Computed values

Within DFT (r2SCAN), P_C with added H near the interface of SiO$_{2}$ on the 4H polytype of SiC, (11$\bar{2}$0) face (distance 2.1 Å from interface 1 into 4H-SiC) (remark: one site in one model; a metastable level in HSE06; the same calculation in HSE06 missed its lab check) is found to have a thermodynamic transition level ε(-1/-2) relative to the 4H-SiC valence band maximum of 2.45 eV.